Calculated properties

Task: estimate the r2SCAN+rVV10 result for Zn2TiTe4 [P2] (remark: the magnetic order is undecided).
Answer: net magnetic moment 0.01 μB/atom